Computed values

When a (100) slab of FeB-type HfSi (Pnma) (film 13.6 angstroms in thickness) is calculated with MACE-MPA-0 (machine-learned potential), the E$_{surf}$ is 2.28 J m-2.

When Ta (bcc, Im-3m) is measured, the mean surface energy is 2.9 J/m² (value for 0 K). When a (111) slab of Ta (Im-3m) (film 13.3 angstroms in thickness) is calculated with spline MEAM (force field), the E$_{surf}$ is 3.56 J m-2.

We ran PET-OMAD-S (machine-learned potential) on the (010) surface of AgInSn (Amm2) (3.5 Å film) and found that its E$_{surf}$ is 0.59 J m-2.

When a (110) slab of L10 NiCu (film 3.5 angstroms in thickness) is calculated with PBE, the E$_{surf}$ is 1.86 J m-2.

We ran r2SCAN+D3(BJ)-ATM on a (110) slab of ScAlN$_{2}$ (P4/mmm) (film 15.0 angstroms in thickness) and found that its E$_{surf}$ is 1.32 J m-2.

In the lab, SiO2 (phase not stated) shows a mean surface energy of 0.307 J/m² (silica). We ran SevenNet-0+D3(BJ) (machine-learned potential) on a (110) slab of rutile-type SiO$_{2}$ (film 8.8 angstroms in thickness) and found that its E$_{surf}$ is 1.74 J m-2.

When the (10-11) surface of alpha-Ga2O3 (R-3c) (4.1 Å film) is calculated with PBEsol, the E$_{surf}$ is 1.43 J m-2.

We ran PBEsol+D3(BJ) on a (11-20) slab of Ga$_{2}$AsBi (P3m1) (film 6.5 angstroms in thickness) (remark: doubtful: it includes the strain energy of another functional's geometry) and found that its E$_{surf}$ is 0.62 J m-2.

When a (11-20) slab of B4 MgSe (film 10.5 angstroms in thickness) is calculated with PBEsol, the E$_{surf}$ is 0.47 J m-2.

When a (110) slab of AgCuAl$_{2}$ (P4mm) (film 6.0 angstroms in thickness) is calculated with r2SCAN (remark: doubtful: it includes the strain energy of another functional's geometry), the E$_{surf}$ is 1.12 J m-2.

We ran RPBE+D3 on a (110) slab of AuLiGa (F-43m) (film 6.4 angstroms in thickness) (remark: doubtful: it includes the strain energy of another functional's geometry) and found that its E$_{surf}$ is 0.97 J m-2.

When the (100) surface of W2CoB2 (Immm) (4.7 Å film) is calculated with LDA (remark: doubtful: it includes the strain energy of another functional's geometry), the E$_{surf}$ is 4.69 J m-2.

We ran PBEsol on the (010) surface of InAlGa2P4 (Cm) (4.0 Å film) (remark: doubtful: it includes the strain energy of another functional's geometry) and found that its E$_{surf}$ is 0.63 J m-2.

We ran LDA on a (001) slab of Zr$_{2}$TaC$_{2}$N (I4/mmm) (film 13.7 angstroms in thickness) (remark: doubtful: it includes the strain energy of another functional's geometry) and found that its E$_{surf}$ is 2.09 J m-2.

We ran vdW-DF-C09 on a (001) slab of NiFe (C2/m) (film 12.8 angstroms in thickness) (remark: doubtful: it includes the strain energy of another functional's geometry) and found that its E$_{surf}$ is 3.31 J m-2.

We ran PBE+D3(BJ) on a (10-10) slab of delafossite CuInO$_{2}$ (film 3.9 angstroms in thickness) (remark: doubtful: it includes the strain energy of another functional's geometry) and found that its E$_{surf}$ is 1.41 J m-2.

We ran SevenNet-0 (machine-learned potential) on a (101) slab of MoCo (P4/mmm) (film 8.5 angstroms in thickness) and found that its E$_{surf}$ is 2.32 J m-2.

When a (112̄0) slab of Ge₃SSeTe (P3m1) (9.9 Å film) is calculated with WC (remark: doubtful: it includes the strain energy of another functional's geometry), the E$_{surf}$ is 0.46 J m-2.

Experimentally, Tl (phase not stated) has a mean surface energy of 0.56 J/m² (553 K). When a (111) slab of bcc Tl (film 16.1 angstroms in thickness) is calculated with PBE (remark: doubtful), the E$_{surf}$ is 0.21 J m-2.

When a (10-10) slab of NbReSi (P-62m) (film 11.9 angstroms in thickness) is calculated with AM05 (remark: doubtful: it includes the strain energy of another functional's geometry), the E$_{surf}$ is 3.00 J m-2.

We ran PW91 on the (001) surface of rock-salt BaO (Fm-3m) (8.4 Å film) (remark: doubtful: it includes the strain energy of another functional's geometry) and found that its E$_{surf}$ is 0.36 J m-2.

We ran SevenNet-0 (machine-learned potential) on the (11-20) surface of In2GaP2As (P3m1) (8.2 Å film) and found that its E$_{surf}$ is 0.47 J m-2.

When a (010) slab of Cd$_{2}$SnO$_{4}$ (Pbam) (film 10.1 angstroms in thickness) is calculated with PBE, the E$_{surf}$ is 0.74 J m-2.

When a (100) slab of orthorhombic ZnSiN$_{2}$ (Pna2$_{1}$) (film 7.9 angstroms in thickness) is calculated with PET-MAD-S 1.6 (machine-learned potential), the E$_{surf}$ is 2.04 J m-2.

We ran LDA on a (010) slab of TaNbP$_{2}$ (Cm) (film 8.3 angstroms in thickness) (remark: doubtful: it includes the strain energy of another functional's geometry) and found that its E$_{surf}$ is 3.20 J m-2.

We ran r2SCAN on a (100) slab of SrBiO$_{2}$Cl (Cmcm) (film 11.4 angstroms in thickness) and found that its E$_{surf}$ is 0.97 J m-2.

In experiments on TiO2 (rutile, P42/mnm), the mean surface energy is 2.2 J/m² (surface enthalpy). We ran LDA on a (001) slab of rutile TiO$_{2}$ (P4$_{2}$/mnm) (film 8.8 angstroms in thickness) and found that its E$_{surf}$ is 1.50 J m-2.

In the lab, Pd (fcc, Fm-3m) shows a mean surface energy of 2.1 J/m². We ran EAM (force field) on a (001) slab of Pd (film 5.9 angstroms in thickness) and found that its E$_{surf}$ is 1.62 J m-2.

We ran MEAM (force field) on the (110) surface of MnFeNi2 (Pmmm) (8.3 Å film) and found that its E$_{surf}$ is 1.75 J m-2.

We ran PBE+D3 on a (11-20) slab of CuAlNCl (P3m1) (film 9.7 angstroms in thickness) (remark: doubtful: it includes the strain energy of another functional's geometry) and found that its E$_{surf}$ is 1.21 J m-2.

We ran rigid-ion Morse (force field) on a (001) slab of gamma-LiAlO$_{2}$ (film 7.8 angstroms in thickness) and found that its E$_{surf}$ is 2.01 J m-2.

When a (100) slab of Cu2Sb-type Fe$_{2}$As (film 7.3 angstroms in thickness) is calculated with r2SCAN (remark: doubtful: it includes the strain energy of another functional's geometry), the E$_{surf}$ is 1.13 J m-2.